When LiFeO2 (I-42d) (element: Fe) is calculated with PBEsol+U+V (U and V by linear response), the largest moment of an atom by PBEsol+U+V is 3.62 μB.
When Fe2O(PO4) (I4_1md) (element: Fe) is calculated with PBEsol+U+V (U and V by linear response), the largest moment of an atom by PBEsol+U+V is 3.95 μB.
We ran PBEsol+U+V (U and V by linear response) on Cs4Ni3F12 (P2/m) (element: Ni) and found that its largest moment of an atom by PBEsol+U+V is 1.71 μB.
When K2CoPdF6 (P4/m) (element: Pd) is calculated with PBEsol+U+V (U and V by linear response), the largest moment of an atom by PBEsol+U+V is 2.59 μB.
When Rb2CrVCl6 (C2/m) (element: V) is calculated with PBEsol+U+V (U and V by linear response), the largest moment of an atom by PBEsol+U+V is 3.46 μB.
When Li4IrO4 (Pmmm) (element: Ir) is calculated with PBEsol+U+V (U and V by linear response), the largest moment of an atom by PBEsol+U+V is 1.01 μB.
We ran PBEsol+U+V (U and V by linear response) on RbCrF3 (P3_121) (element: Cr) and found that its largest moment of an atom by PBEsol+U+V is 3.11 μB.
When CsFe(SO4)2 (P-3) (element: Fe) is calculated with PBEsol+U+V (U and V by linear response), the largest moment of an atom by PBEsol+U+V is 4.01 μB.
We ran PBEsol+U+V (U and V by linear response) on MgVO2 (R-3m) (element: V) and found that its largest moment of an atom by PBEsol+U+V is 2.24 μB.
When Li2MnSiO4 (Pmn21) (element: Mn) is calculated with PBEsol+U+V (U and V by linear response), the largest moment of an atom by PBEsol+U+V is 4.09 μB.
We ran PBEsol+U+V (U and V by linear response) on Li3FeIn2O6 (C2/m) and found that its largest moment of an atom by PBEsol+U+V is 3.96 μB.
We ran PBEsol+U+V (U and V by linear response) on manganese orthosilicate (Fddd) (element: Mn) and found that its largest moment of an atom by PBEsol+U+V is 4.16 μB.
We ran PBEsol+U+V (U and V by linear response) on Cs2AgAuCl6 (P-1) (element: Au) and found that its largest moment of an atom by PBEsol+U+V is 0.00 μB.
We ran PBEsol+U+V (U and V by linear response) on Na2CuFe2O6 (C2) (element: Fe) and found that its largest moment of an atom by PBEsol+U+V is 3.88 μB.
We ran PBEsol+U+V (U and V by linear response) on CoFeVO5 (C2/c) (element: Co) and found that its largest moment of an atom by PBEsol+U+V is 3.89 μB.
When Ag5Zn2Fe3O10 (C2/m) (element: Fe) is calculated with PBEsol+U+V (U and V by linear response), the largest moment of an atom by PBEsol+U+V is 3.91 μB.